Computed values

| formula | symmetry | functional | result |
|---|---|---|---|
| tetragonal Ru2CaAs2 | I4/mmm | r2SCAN | elastic constant C11 234 GPa; elastic constant C12 91.3 GPa; elastic constant C13 58.6 GPa; elastic constant C33 119 GPa; elastic constant C44 42.8 GPa; elastic constant C66 102 GPa |
| orthorhombic AlWZr | Imma | r2SCAN | elastic constant C44 108 GPa; elastic constant C55 93.0 GPa; elastic constant C66 77.9 GPa |